[r2SCAN+rVV10] BiCuBr (R-3m, No. 166): ΔE_f = -0.2 eV per atom